Crystal  System  Method  Result
antipolar Pbca phase of ZrO2 with 6.25% Ti substitution on the cation sublattice  +2% biaxial strain relative to the polar phase's (111) plane, lowest-energy orientation for this phase, one Zr30Ti2O64 SQS cell  r²SCAN+rVV10  Bader charge of Ti (average) 2.35 e; Bader charge of Zr (average) 2.69 e; Bader charge of O (average) -1.33 e
Hf0.5Zr0.5O2 with the monoclinic P21/c structure and 6.25% cationic substitution by Ti  +1% biaxial strain relative to the polar phase's (001) plane, lowest-energy orientation for this phase, one Hf15Zr15Ti2O64 SQS cell  r²SCAN+rVV10  Bader charge of Ti (average) 2.35 e; Bader charge of Hf (average) 2.72 e; Bader charge of Zr (average) 2.68 e; Bader charge of O (average) -1.34 e
antipolar Pbca phase of HfO2 with 6.25% Ti substitution on the cation sublattice  -2% biaxial strain relative to the polar phase's (001) plane, lowest-energy orientation for this phase, one Hf30Ti2O64 SQS cell  r²SCAN+rVV10  Bader charge of Ti (average) 2.36 e; Bader charge of Hf (average) 2.73 e; Bader charge of O (average) -1.35 e
ZrO2 with the monoclinic P21/c structure and 9.38% cationic substitution by Ti  zero external stress, random alloy modelled by one Zr29Ti3O64 SQS  r²SCAN+rVV10  Bader charge of Ti (average) 2.35 e; Bader charge of Zr (average) 2.68 e; Bader charge of O (average) -1.32 e